Computed values

Task: estimate the vdW-DF3-opt1 result for ZnGa2O4 (Cmcm).
Answer: me* 0.20 m_0

Task: estimate the r2SCAN result for Hf5Cd4Al (P4/mmm).
Answer: volume 20.3 Å^3/atom

Q: What does B3PW91 give for Ca4TeSF4 (Cmmm) (+1.2% uniaxial strain along [010])?
A: The strong optical absorption onset E_onset at 10 μm⁻¹ is 4.402 eV, the power reflection coefficient at 589 nm is 11.79 %, the RI at 589 nm is 2.046, the optical extinction coefficient at a wavelength of 589 nm is 0.000, the RI at 193 nm is 2.821 and the optical extinction coefficient at a wavelength of 193 nm is 1.449.

Task: estimate the HSE06 result for ZnPb4S5 (R-3m).
Answer: calculated VBM–CBM gap 0.64 eV